DFT results

crystal	space group	case	method	DOS near E_F (about ±0.2 eV) [states/eV per atom]	spin polarisation in the vicinity of the Fermi level [%]	maximum atom-resolved spin moment [Bohr magnetons]
CoAl2	P-3m1	at 4 GPa	PBE	0.588	-2.62	0.461